When rhombohedral Cl₃CsSn (#161) is calculated with r2SCAN+rVV10, the energy of formation is -1.71 eV/atom.

We ran DFT (r2SCAN) on orthorhombic GeK₂Pd₂ (#71) and found that its shear modulus is 17 GPa and its Young's modulus is 43 GPa.